r2SCAN meta-GGA predicts that H_i in a-In-Ga-Zn-O (In:Ga:Zn = 2:1:1) (charge state q = -1, hydroxyl with r(O–Zn) = 2.11 Å, r(O–In) = 2.22, 2.26 Å and r(H···O) = 2.04 Å to the next O) (remark: a learned potential made the glass; this method's wavenumbers just missed their lab check) has an O-H stretching frequency in the harmonic approximation of 3706 cm^-1, an O–H bond length of 0.967 Å and a net Bader charge of H of 0.59 e.

r2SCAN meta-GGA predicts that H_i in a-In-Ga-Zn-O (In:Ga:Zn = 3:2:1) (charge +1 (hydroxyl), O–In bond lengths 2.07 and 2.14 Å, H to next O 2.0 Å) (remark: a learned potential made the glass; this method's wavenumbers just missed their lab check) has an O-H stretching frequency in the harmonic approximation of 3520 cm^-1, an O–H bond length of 0.976 Å and a net Bader charge of H of 0.61 e.

r2SCAN meta-GGA predicts that H_i in a-In-Ga-Zn-O (In:Ga:Zn = 3:1:2) (charge state q = -1, hydroxyl with r(O–Zn) = 1.95 Å, r(O–In) = 2.26, 2.47 Å and r(H···O) = 2.14 Å to the next O) (remark: a learned potential made the glass; this method's wavenumbers just missed their lab check) has an O-H stretching frequency in the harmonic approximation of 3592 cm^-1, an O–H bond length of 0.972 Å and a net Bader charge of H of 0.59 e.

r2SCAN meta-GGA predicts that H_i in a-In-Ga-Sn-O (In:Ga:Sn = 4:1:1) (q = -1, hydroxyl with O–In = 2.19 Å and O–Sn = 2.19 Å, next O at 1.62 Å from H) (remark: a learned potential made the glass; this method's wavenumbers just missed their lab check) has an O-H stretching frequency in the harmonic approximation of 3081 cm^-1, an O–H bond length of 0.996 Å and a net Bader charge of H of 0.62 e.

r2SCAN meta-GGA predicts that H_i in a-In-Ga-Zn-O (In:Ga:Zn = 3:1:1) (charge +1 (hydroxyl), O–In bond lengths 2.14, 2.34 and 2.43 Å, H to next O 2.37 Å) (remark: a learned potential made the glass; this method's wavenumbers just missed their lab check) has an O-H stretching frequency in the harmonic approximation of 3705 cm^-1, an O–H bond length of 0.969 Å and a net Bader charge of H of 0.59 e.

r2SCAN meta-GGA predicts that interstitial H in amorphous Ga-Zn oxide (Ga:Zn = 2:1) (charge +1, as a hydroxyl whose O is bonded to Ga at 1.84 Å, Zn at 1.89 Å, with the next O 1.74 Å from H) (remark: a learned potential made the glass; this method's wavenumbers just missed their lab check) has an O-H stretching frequency in the harmonic approximation of 3265 cm^-1, an O–H bond length of 0.987 Å and a net Bader charge of H of 0.64 e.

r2SCAN meta-GGA gives interstitial H in amorphous InGaZnO4 (cooled at 3 K/ps) (charge -1, as a hydroxyl whose O is bonded to Ga at 1.87 Å, Zn at 2.01 Å, with the next O 2.49 Å from H) (remark: a learned potential made the glass; this method's wavenumbers just missed their lab check) an O-H stretching frequency in the harmonic approximation of 3684 cm^-1, an O–H bond length of 0.969 Å and a net Bader charge of H of 0.58 e.

r2SCAN meta-GGA gives H_i in a-In-Ga-Zn-O (In:Ga:Zn = 2:1:2) (charge +1 (hydroxyl), O–In bond lengths 2.08 and 2.15 Å, H to next O 1.74 Å) (remark: a learned potential made the glass; this method's wavenumbers just missed their lab check) an O-H stretching frequency in the harmonic approximation of 3322 cm^-1, an O–H bond length of 0.985 Å and a net Bader charge of H of 0.61 e.

r2SCAN meta-GGA gives interstitial H in non-crystalline In-Ga oxide of metal ratio In:Ga = 3:1 (charge -1 (hydroxyl), O–In bond lengths 2.15 and 2.20 Å, H to next O 1.59 Å) (remark: a learned potential made the glass; this method's wavenumbers just missed their lab check) an O-H stretching frequency in the harmonic approximation of 2520 cm^-1, an O–H bond length of 1.028 Å and a net Bader charge of H of 0.62 e.

r2SCAN meta-GGA gives interstitial H in non-crystalline Ga-Zn oxide of metal ratio Ga:Zn = 1:2 (charge state q = -1, hydroxyl with r(O–Ga) = 1.92 Å, r(O–Zn) = 2.12, 2.34 Å and r(H···O) = 1.98 Å to the next O) (remark: a learned potential made the glass; this method's wavenumbers just missed their lab check) an O-H stretching frequency in the harmonic approximation of 3567 cm^-1, an O–H bond length of 0.974 Å and a net Bader charge of H of 0.60 e.

r2SCAN meta-GGA gives H_i in a-In-Sn-Zn-O (In:Sn:Zn = 3:1:2) (-1 charge state, OH with O bonded to Zn×2 (1.98/2.01 Å) and In (2.24 Å), d(H···O) = 1.5 Å to the next O) (remark: a learned potential made the glass; this method's wavenumbers just missed their lab check) an O-H stretching frequency in the harmonic approximation of 2611 cm^-1, an O–H bond length of 1.020 Å and a net Bader charge of H of 0.62 e.

r2SCAN meta-GGA predicts that H_i in a-In-Ga-Zn-O (In:Ga:Zn = 2:2:1) (charge state -1, present as –OH, cation shell of O: Zn (2.10 Å), In (2.23 Å), Ga (2.30 Å), second O neighbor of H at 2.11 Å) (remark: a learned potential made the glass; this method's wavenumbers just missed their lab check) has an O-H stretching frequency in the harmonic approximation of 3663 cm^-1, an O–H bond length of 0.970 Å and a net Bader charge of H of 0.58 e.